First-principles data

With GW (G0W0@r2SCAN), we obtain for kappa-AlF3 a computed least direct gap of 13.76 eV, a quasiparticle weight at valence top of 0.85 and a quasiparticle weight at conduction bottom of 0.91. Measurements on AlF3 (R-3c) find a band gap of 11.0 eV (approximate value).